Simulation summary

compound  symmetry  system  functional  N(E) within ~0.4 eV of E_F [states/eV per atom]
CHf2Mo4N5  C2  neutral C_N center (site 2 of 3), 36 atoms per supercell  HISS  0.263
BaCuSn  P4/nmm  -  r²SCAN  0.589